Computed values

Task: estimate the PBE0-D3(BJ) result for gaseous NbI.
Answer: energy of the broken-symmetry triplet relative to the quintet 67.5 kJ/mol